PBEsol+SOC run on Cu2Pt2Co in P-3m1, No. 164, +2.4% uniaxial strain along [0001] finished: D(E) averaged from about 0.2 eV below to about 0.2 eV above E_F = 0.817 states/eV per atom, largest local magnetic moment (spin contribution) = 1.832 Bohr magnetons, largest single-atom μ_orb (magnitude) = 0.101 Bohr magnetons
r2SCAN+rVV10 run on ScMnGe in P-62m finished: D(E) averaged from about 0.2 eV below to about 0.2 eV above E_F = 0.577 states/eV per atom, spin polarisation in the vicinity of the Fermi level = -25.39 %, largest local magnetic moment (spin contribution) = 3.789 Bohr magnetons
r2SCAN run on MgY3Rh3Zn2 in Amm2 finished: D(E) averaged from about 0.2 eV below to about 0.2 eV above E_F = 0.501 states/eV per atom
OFR2 run on Ir6FeTi in P-6m2, No. 187 (remark: not the ground state) finished: D(E) averaged from about 0.2 eV below to about 0.2 eV above E_F = 0.743 states/eV per atom, spin polarisation in the vicinity of the Fermi level = 34.94 %, largest local magnetic moment (spin contribution) = 2.549 Bohr magnetons
PBEsol run on Mn4GaC2As in P-6m2, at 3 GPa finished: D(E) averaged from about 0.2 eV below to about 0.2 eV above E_F = 0.572 states/eV per atom, spin polarisation in the vicinity of the Fermi level = -24.28 %, largest local magnetic moment (spin contribution) = 1.729 Bohr magnetons
mTASK run on ZnPt2Ge2 in P-3m1, No. 164 finished: D(E) averaged from about 0.2 eV below to about 0.2 eV above E_F = 0.363 states/eV per atom
LDA run on CoNiW2P4 in P-3m1, at 1.5 GPa finished: D(E) averaged from about 0.2 eV below to about 0.2 eV above E_F = 0.306 states/eV per atom
v2-sregTM run on RuGaO3 in R-3 finished: D(E) averaged from about 0.2 eV below to about 0.2 eV above E_F = 0.342 states/eV per atom, spin polarisation in the vicinity of the Fermi level = -99.66 %, largest local magnetic moment (spin contribution) = 0.865 Bohr magnetons
WC run on AlAu7 in P-1, No. 2 finished: D(E) averaged from about 0.2 eV below to about 0.2 eV above E_F = 0.279 states/eV per atom
HSE03 run on Co3Ni2 in P4/mmm, +0.75% biaxial strain in the (110) plane finished: D(E) averaged from about 0.2 eV below to about 0.2 eV above E_F = 0.456 states/eV per atom, spin polarisation in the vicinity of the Fermi level = -53.30 %, largest local magnetic moment (spin contribution) = 2.121 Bohr magnetons
optB86b-vdW run on NiTaSi2 in Cmcm, No. 63, on the lattice of ZrNiSi2 finished: D(E) averaged from about 0.2 eV below to about 0.2 eV above E_F = 0.476 states/eV per atom
HISS run on Sc4PdPt2Ga in R-3m finished: D(E) averaged from about 0.2 eV below to about 0.2 eV above E_F = 0.455 states/eV per atom
r2SCAN run on Cd2La2Ge in Cmcm, No. 63, +0.75% uniaxial strain along [100] finished: D(E) averaged from about 0.2 eV below to about 0.2 eV above E_F = 0.803 states/eV per atom
PBEsol run on ScCa3NSb2 in Immm, No. 71, +0.5% uniaxial strain along [010] finished: D(E) averaged from about 0.2 eV below to about 0.2 eV above E_F = 0.038 states/eV per atom, energy relative to the unstrained structure = 0.207 meV atom⁻¹, σ (uniaxial, tension positive) = 0.621 GPa
rSCAN run on YPd2P2 in P4/nmm finished: D(E) averaged from about 0.2 eV below to about 0.2 eV above E_F = 0.262 states/eV per atom
OFR2 run on SnAu2Pd2 in P3m1, No. 156 finished: D(E) averaged from about 0.2 eV below to about 0.2 eV above E_F = 0.397 states/eV per atom
WC run on ZrTa4Mo in Amm2, +3% biaxial strain in the (010) plane, other dimensions held finished: D(E) averaged from about 0.2 eV below to about 0.2 eV above E_F = 1.361 states/eV per atom
r2SCAN run on Pd3RuGe4 in Pm, No. 6 finished: D(E) averaged from about 0.2 eV below to about 0.2 eV above E_F = 0.336 states/eV per atom
AM05 run on Al3Co3Ti2 in P4mm, No. 99 finished: D(E) averaged from about 0.2 eV below to about 0.2 eV above E_F = 0.601 states/eV per atom
HSE06 run on Pt2YGe2 in P4/nmm, No. 129 finished: D(E) averaged from about 0.2 eV below to about 0.2 eV above E_F = 0.453 states/eV per atom
PBEsol run on Cu7Au3 in C2/m, No. 12, +2.4% uniaxial strain along [100], other dimensions held finished: D(E) averaged from about 0.2 eV below to about 0.2 eV above E_F = 0.293 states/eV per atom, energy relative to the unstrained structure = 5.417 meV atom⁻¹, σ (uniaxial, tension positive) = 5.229 GPa
AM05 run on In3Fe2 in P-3m1, No. 164, +1% biaxial strain in the (0001) plane finished: D(E) averaged from about 0.2 eV below to about 0.2 eV above E_F = 0.543 states/eV per atom, spin polarisation in the vicinity of the Fermi level = -46.40 %, largest local magnetic moment (spin contribution) = 2.248 Bohr magnetons
PBEsol run on GaPt2Hg2 in Immm, No. 71 finished: D(E) averaged from about 0.2 eV below to about 0.2 eV above E_F = 0.351 states/eV per atom
HSE06 run on PbHf5 in Cmmm, No. 65 finished: D(E) averaged from about 0.2 eV below to about 0.2 eV above E_F = 0.543 states/eV per atom